Task: estimate the rev-vdW-DF2 result for the bond scission of adsorbed CH3NC(CH3)O that gives CH3NC(CH2)O* and H* on ruthenium (10-11).
Answer: d(C–H) at the transition state for the bond being cleaved 1.52 Å, magnitude of the TS imaginary frequency with the slab atoms held fixed 879 cm⁻¹, net QTAIM charge on the adsorbate in the transition state -0.80 e and zero-point energy correction to the forward activation energy -0.15 eV